- orthorhombic Ir3AgCu2Al2 [Pmmm]: AM05 (remark: doubtful: it includes the strain energy of another functional's geometry) E_form -0.29 eV atom⁻¹
- rhombohedral CuPtAl12 [R-3]: WC calculated VBM–CBM gap 0.00 eV
- triclinic Zr8OsRu [P-1], +1.6% [001] uniaxial strain: PET-OMat-S (machine-learned potential) energy difference ΔE with respect to the unstrained lattice 2.161 meV per atom, axial stress under uniaxial loading (tensile positive) 2.026 GPa
- CsNaTeSe [P3m1]: MS1 E_form -0.91 eV atom⁻¹
- ZnGeO3 [Amm2]: HSE06 hybrid DFT calculated smallest direct gap 3.371 eV
- Ni3Pb [Pm-3m], on the lattice of Pd3Pb: BLYP largest on-site spin moment 0.000 μB
- tetragonal ordered PbMgS0.5Se1.5 [P4mm], at 6 gigapascals: GGA-PBEsol calculated VBM–CBM gap 0.71 eV
- orthorhombic Mg3In2Ga3 [Immm]: SG4 E_form -0.10 eV atom⁻¹